First-principles data

LDA run on CoNi4Al5 (P3m1), external pressure of 2 GPa finished: net magnetization = 0.09 μ_B/atom
r2SCAN-L run on nickel monoaluminide (P213) (remark: doubtful: it includes the strain energy of another functional's geometry) finished: E − E(CsCl-type) = 28.03 meV atom⁻¹
PBEsol run on Cs2KMoF6 (Fm-3m) finished: bulk elastic modulus = 38 GPa
PBEsol run on GdPt3Ge (P4mm) finished: bulk elastic modulus = 134 GPa
vdW-DF3-opt2 run on Ge3SeTe2 (P3m1) finished: ΔH_f = -0.16 eV/atom
PBEsol run on Sc3Te2S2 (C2/m) finished: ΔH_f = -1.62 eV/atom
PBE0 run on In3AlP2Sb2 (Amm2), uniaxial ε_[100] = +2%, ε_⊥ = 0 (remark: doubtful: the run may have ended in a false, metastable or unconverged electronic or spin state) finished: theoretical minimum direct band gap = 0.241 eV
r2SCAN run on MnPt3Pd (Imm2) (remark: not the ground state) finished: net magnetization = 0.94 μ_B/atom
HISS run on C16H4Cl4P4 (P-1), external pressure of 1.5 GPa finished: theoretical bandgap energy = 0.00 eV
DD-RSH-CAM run on magnesium phosphide (C2/m) finished: theoretical bandgap energy = 2.07 eV; vs observed: Mg3P2 (Ia-3): band gap = 1.6 eV (approximate value)
PET-OMat-S (machine-learned potential) run on MnAu9Cu2 (P4/mmm) finished: ΔH_f = -0.05 eV/atom
SevenNet-0 (machine-learned potential) run on Ga4Al3N3As4 (Imm2) finished: Hill shear modulus = 27.90 GPa, E_VRH = 74.60 GPa, Poisson's ratio (Voigt–Reuss–Hill average) = 0.337, empirically estimated Vickers hardness = 4.213 GPa, aggregate compressional wave velocity V_P = 4.897 km s⁻¹, transverse sound velocity v_t of the polycrystalline aggregate = 2.429 km s⁻¹